{"formula": "TiWGe", "sg": "P-62m", "case": "(10-10) facet, t_film = 12.1 Å", "xc": "r²SCAN", "density of states within about 0.2 eV of the Fermi level [states/eV per atom]": 0.682}
{"formula": "PtNiGe2", "sg": "P21/c", "case": "(010) facet, t_film = 8.9 Å", "xc": "r²SCAN", "work function [eV]": 4.8}
{"formula": "antifluorite lithia", "case": "(111) facet, t_film = 5.3 Å", "xc": "PBE+D3", "remark": "doubtful: it includes the strain energy of another functional's geometry", "surface energy [J/m2]": 1.0}
{"formula": "Pb2SnTiO6", "sg": "P4mm", "case": "neutral tin-on-lead antisite defect (12-fold site), 30-site supercell, all Δμ = 0 relative to the elemental phases", "xc": "GGA-PBE", "remark": "doubtful: it includes the strain energy of another functional's geometry", "defect formation energy [eV]": 0.3}